Simulation summary

| Crystal | Symmetry | Method | ΔE_f [eV atom⁻¹] |
|---|---|---|---|
| AlCoGe | Imma | MACE-MPA-0 (machine-learned potential) | -0.27 |